Hf adatom on Pt(100) by r2SCAN+rVV10 → nearest-neighbor Pt distance at the lowest-energy site 2.52 Å, zad − z_top(clean) at the lowest-energy site 1.65 Å, net Bader charge at the lowest-energy adsorption site 1.71 e, size of the adatom's Hirshfeld spin moment at its lowest-energy binding site 0.00 Bohr magnetons